## Mn$_3$B (#62)
GGA-PBEsol results
formation energy: -0.3 eV/atom

## Hg$_2$Cd$_2$S$_2$SeTe (#38)
PET-OMat-S (machine-learned potential) results
formation energy: -0.3 eV/atom

## Sn$_4$Cd$_4$Se$_7$Te (#25)
PET-OMat-S (machine-learned potential) results
formation energy: -0.4 eV/atom

## SnSc$_2$Se (#63)
SOGGA11 results
formation energy: -1.3 eV/atom

## Sr2InBi5 (I4/mmm)
vdW-DF2 results
formation energy: -0.4 eV/atom

## ScBiAu$_2$Se$_4$ (#38)
GGA-PBEsol results
formation energy: -0.4 eV/atom

## TiCdCs$_2$O$_4$ (#82)
r²SCAN+D3(BJ) results
formation energy: -2.3 eV/atom

## Co$_4$NbLu (#216)
WC results
remark: doubtful: it includes the strain energy of another functional's geometry
formation energy: -0.2 eV/atom

## Ca2Co3NiSi4 (C222)
r2SCAN meta-GGA results
remark: doubtful: it includes the strain energy of another functional's geometry
formation energy: -0.6 eV/atom

## Cu$_3$Pd$_2$Ni$_2$Ti (#99)
GGA-PBEsol results
formation energy: -0.3 eV/atom

## Nb$_3$C$_2$ (#127)
r2SCAN meta-GGA results
formation energy: -0.3 eV/atom

## hexagonal WC
BEEF-vdW results
formation energy: -0.2 eV/atom
expt.: formation enthalpy -9.67 kcal/mol (α, 298.15 K)

## Ta$_2$Pb$_2$BaO$_8$ (#160)
GGA-PBEsol results
formation energy: -2.4 eV/atom

## CrMo$_6$V (#65)
HSE06 hybrid DFT results
formation energy: 0.1 eV/atom

## Al$_2$Ge$_2$O$_7$ (#96)
r2SCAN meta-GGA results
formation energy: -2.3 eV/atom

## TaVAl6 (Amm2)
r2SCAN meta-GGA results
formation energy: -0.4 eV/atom

## V5Ru2Fe (I4/mmm)
mBEEF results
remark: doubtful: it includes the strain energy of another functional's geometry
formation energy: -0.3 eV/atom

## Cu$_3$W (#123)
MACE-MPA-0 (machine-learned potential) results
formation energy: 0.2 eV/atom

## Au3Sn (I4/mmm)
GGA-PBEsol results
formation energy: -0.1 eV/atom

## SrO$_4$ (#15)
r2SCAN meta-GGA results
remark: doubtful: it includes the strain energy of another functional's geometry
formation energy: -1.1 eV/atom

## PbMgLa2O5 (Immm)
r2SCAN meta-GGA results
formation energy: -2.9 eV/atom

## LiCdSeH (R-3m)
PBEsol+D3(BJ) results
formation energy: -0.5 eV/atom

## MgHf5 (P-62m)
SCAN results
remark: doubtful: it includes the strain energy of another functional's geometry
formation energy: 0.1 eV/atom

## Al$_2$SrP$_2$ (#194)
GGA-PBEsol results
formation energy: -0.7 eV/atom